* 2×1-reconstructed Ge(001), otherwise H-terminated, reaction F* + H* → HF(g) (recombinative desorption) at facing atoms of two dimer rows (Ge-F and Sn-H), 2.56 nm² slab cell: r²SCAN+rVV10 d(F–H) at the TS (bond formed) 1.24 Å, d(Sn–H) at the TS (bond cleaved) 2.05 Å, d(Ge–F) at the TS (bond cleaved) 2.06 Å, lower bound on ν_imag at the transition state 1096 cm⁻¹
* otherwise H-terminated Ge(110), reaction F* + H* → HF(g) (recombinative desorption) at two bonded surface atoms (Ge-F and Ge-H), 1.36 nm² slab cell: r²SCAN+rVV10 d(F–H) at the TS (bond formed) 1.24 Å, d(Ge–H) at the TS (bond cleaved) 1.81 Å, d(Ge–F) at the TS (bond cleaved) 2.02 Å, lower bound on ν_imag at the transition state 1132 cm⁻¹